r²SCAN+rVV10 gives the cesium calcium bromide CsCaBr₃ (I4/mcm) an average volume of cesium atoms by Bader partitioning of 40.6 Å3, an average volume of calcium atoms by Bader partitioning of 13.3 Å3 and an average volume of bromine atoms by Bader partitioning of 41.8 Å3.

r2SCAN predicts that CaAgBiF6 (P42nm) has an average volume of silver atoms by Bader partitioning of 21.1 Å3, an average volume of calcium atoms by Bader partitioning of 12.1 Å3, an average volume of bismuth atoms by Bader partitioning of 18.1 Å3 and an average volume of fluorine atoms by Bader partitioning of 17.4 Å3.

r²SCAN+rVV10 predicts that Cs6RaBr8 (R-3) has an average volume of cesium atoms by Bader partitioning of 38.9 Å3, an average volume of radium atoms by Bader partitioning of 31.9 Å3 and an average volume of bromine atoms by Bader partitioning of 45.3 Å3.

r2SCAN gives the strontium nickel phosphide SrNi₁₀P₆ (Pnma) an average volume of strontium atoms by Bader partitioning of 18.1 Å3, an average volume of nickel atoms by Bader partitioning of 10.9 Å3 and an average volume of phosphorus atoms by Bader partitioning of 15.6 Å3.

r2SCAN predicts that NiRhPdGa (F-43m) has an average volume of nickel atoms by Bader partitioning of 10.6 Å3, an average volume of rhodium atoms by Bader partitioning of 15.9 Å3, an average volume of palladium atoms by Bader partitioning of 15.4 Å3 and an average volume of gallium atoms by Bader partitioning of 11.0 Å3.

r²SCAN+rVV10 predicts that Zr₂Te₄O₁₁Cl₂ (P-1) has an average volume of zirconium atoms by Bader partitioning of 9.9 Å3, an average volume of tellurium atoms by Bader partitioning of 18.7 Å3, an average volume of chlorine atoms by Bader partitioning of 29.8 Å3 and an average volume of oxygen atoms by Bader partitioning of 15.0 Å3.

r2SCAN gives the rhodium zinc arsenide Rh₆Zn₅As (Immm) an average volume of rhodium atoms by Bader partitioning of 15.8 Å3, an average volume of zinc atoms by Bader partitioning of 10.5 Å3 and an average volume of arsenic atoms by Bader partitioning of 13.0 Å3.

r2SCAN gives Sc₄SiPSe₂ (P2/m) an average volume of scandium atoms by Bader partitioning of 11.2 Å3, an average volume of silicon atoms by Bader partitioning of 29.3 Å3, an average volume of phosphorus atoms by Bader partitioning of 28.1 Å3 and an average volume of selenium atoms by Bader partitioning of 29.4 Å3.

r2SCAN predicts that Zr2Ti3Cu2 (R3m) has an average volume of zirconium atoms by Bader partitioning of 17.2 Å3, an average volume of titanium atoms by Bader partitioning of 15.6 Å3 and an average volume of copper atoms by Bader partitioning of 20.1 Å3.

r²SCAN+rVV10 predicts that ZrH₂I₂Br₂ (C2/m) has an average volume of zirconium atoms by Bader partitioning of 13.7 Å3, an average volume of hydrogen atoms by Bader partitioning of 9.4 Å3, an average volume of iodine atoms by Bader partitioning of 44.8 Å3 and an average volume of bromine atoms by Bader partitioning of 38.5 Å3.

r2SCAN predicts that MgIrPdZn (F-43m) has an average volume of magnesium atoms by Bader partitioning of 4.9 Å3, an average volume of iridium atoms by Bader partitioning of 22.6 Å3, an average volume of palladium atoms by Bader partitioning of 18.4 Å3 and an average volume of zinc atoms by Bader partitioning of 11.1 Å3.

r2SCAN predicts that Ca₂YbB₂O₆ (C2/m) has an average volume of calcium atoms by Bader partitioning of 12.2 Å3, an average volume of ytterbium atoms by Bader partitioning of 13.6 Å3, an average volume of boron atoms by Bader partitioning of 1.6 Å3 and an average volume of oxygen atoms by Bader partitioning of 14.4 Å3.

r2SCAN predicts that the vanadium boride V₂B (I4/mcm) has an average volume of vanadium atoms by Bader partitioning of 10.3 Å3 and an average volume of boron atoms by Bader partitioning of 10.6 Å3.

r2SCAN predicts that the Eu-Cd compound EuCd (Pm-3m) has an average volume of europium atoms by Bader partitioning of 23.8 Å3 and an average volume of cadmium atoms by Bader partitioning of 35.9 Å3.

r²SCAN+U gives the cobalt scandium fluoride CoScF₅ (C2/c) an average volume of cobalt atoms by Bader partitioning of 9.8 Å3, an average volume of scandium atoms by Bader partitioning of 8.2 Å3 and an average volume of fluorine atoms by Bader partitioning of 15.3 Å3.

r2SCAN predicts that Li3AgS2 (Ibam) has an average volume of lithium atoms by Bader partitioning of 3.7 Å3, an average volume of silver atoms by Bader partitioning of 23.9 Å3 and an average volume of sulfur atoms by Bader partitioning of 34.3 Å3.

r2SCAN predicts that CaTe₂O₅ (Pbcn) has an average volume of calcium atoms by Bader partitioning of 12.0 Å3, an average volume of tellurium atoms by Bader partitioning of 19.9 Å3 and an average volume of oxygen atoms by Bader partitioning of 17.6 Å3.

r²SCAN+U gives BeMnPaO5 (C2/c) an average volume of beryllium atoms by Bader partitioning of 1.4 Å3, an average volume of manganese atoms by Bader partitioning of 8.8 Å3, an average volume of protactinium atoms by Bader partitioning of 15.2 Å3 and an average volume of oxygen atoms by Bader partitioning of 12.6 Å3.

r2SCAN predicts that cubic SrHfO3 (Pm-3m) has an average volume of strontium atoms by Bader partitioning of 17.3 Å3, an average volume of hafnium atoms by Bader partitioning of 9.5 Å3 and an average volume of oxygen atoms by Bader partitioning of 14.3 Å3.

r2SCAN gives the iron silicide FeSi₆₄ (P-43m) an average volume of iron atoms by Bader partitioning of 12.6 Å3 and an average volume of silicon atoms by Bader partitioning of 20.0 Å3.

r2SCAN predicts that Ag3F (Pmm2) has an average volume of silver atoms by Bader partitioning of 17.6 Å3 and an average volume of fluorine atoms by Bader partitioning of 11.4 Å3.

r2SCAN predicts that the Nb-Fe-Al compound NbFe₆Al₅ (Immm) has an average volume of niobium atoms by Bader partitioning of 13.8 Å3, an average volume of iron atoms by Bader partitioning of 17.0 Å3 and an average volume of aluminum atoms by Bader partitioning of 7.5 Å3.

r²SCAN+U predicts that NiTi₃Sn₂P₆O₂₄ (R3) has an average volume of nickel atoms by Bader partitioning of 9.1 Å3, an average volume of titanium atoms by Bader partitioning of 6.8 Å3, an average volume of tin atoms by Bader partitioning of 24.1 Å3, an average volume of phosphorus atoms by Bader partitioning of 2.8 Å3 and an average volume of oxygen atoms by Bader partitioning of 15.5 Å3.

r2SCAN gives the yttrium scandium chromium boride YScCr₂B₈ (P2/m) an average volume of yttrium atoms by Bader partitioning of 12.2 Å3, an average volume of scandium atoms by Bader partitioning of 9.6 Å3, an average volume of chromium atoms by Bader partitioning of 9.3 Å3 and an average volume of boron atoms by Bader partitioning of 9.1 Å3.

r2SCAN gives the Hf-Ni-Ru-Zn compound HfNiRuZn (Pmmm) an average volume of hafnium atoms by Bader partitioning of 12.4 Å3, an average volume of nickel atoms by Bader partitioning of 14.1 Å3, an average volume of ruthenium atoms by Bader partitioning of 18.1 Å3 and an average volume of zinc atoms by Bader partitioning of 12.5 Å3.

r2SCAN gives LiHF₂ (R-3m) an average volume of lithium atoms by Bader partitioning of 2.9 Å3, an average volume of hydrogen atoms by Bader partitioning of 0.9 Å3 and an average volume of fluorine atoms by Bader partitioning of 14.7 Å3.

r2SCAN gives La₃AsO₆ (Cmc2₁) an average volume of lanthanum atoms by Bader partitioning of 19.5 Å3, an average volume of arsenic atoms by Bader partitioning of 17.2 Å3 and an average volume of oxygen atoms by Bader partitioning of 15.7 Å3.

r2SCAN predicts that the barium strontium niobium oxide BaSr₇Nb₈O₂₄ (Pm-3m) has an average volume of barium atoms by Bader partitioning of 21.2 Å3, an average volume of strontium atoms by Bader partitioning of 16.6 Å3, an average volume of niobium atoms by Bader partitioning of 9.8 Å3 and an average volume of oxygen atoms by Bader partitioning of 13.1 Å3.

r²SCAN+rVV10 gives C₂H₈CaN₈O₆ (C2/c) an average volume of calcium atoms by Bader partitioning of 11.7 Å3, an average volume of carbon atoms by Bader partitioning of 7.6 Å3, an average volume of oxygen atoms by Bader partitioning of 16.5 Å3, an average volume of nitrogen atoms by Bader partitioning of 11.2 Å3 and an average volume of hydrogen atoms by Bader partitioning of 1.9 Å3.

r²SCAN+rVV10 gives Sb₂Se (Cmm2) an average volume of antimony atoms by Bader partitioning of 27.5 Å3 and an average volume of selenium atoms by Bader partitioning of 29.7 Å3.

r2SCAN predicts that the manganese palladium antimonide Mn₂Pd₈Sb (C2/m) has an average volume of manganese atoms by Bader partitioning of 11.1 Å3, an average volume of palladium atoms by Bader partitioning of 16.3 Å3 and an average volume of antimony atoms by Bader partitioning of 16.9 Å3.

r2SCAN gives the francium potassium cadmium fluoride Fr₃KCd₂F₉ (P-3m1) an average volume of francium atoms by Bader partitioning of 37.0 Å3, an average volume of potassium atoms by Bader partitioning of 17.6 Å3, an average volume of cadmium atoms by Bader partitioning of 13.4 Å3 and an average volume of fluorine atoms by Bader partitioning of 15.6 Å3.